an optimally tuned hybrid with spin-orbit coupling gives Ga3 Mo2 Se11 W2 in No. 5 a theoretical E_gap of 1.51 eV.

rev-vdW-DF2 gives Ag2 Li2 Pd1 in No. 123 a theoretical E_gap of 0.00 eV.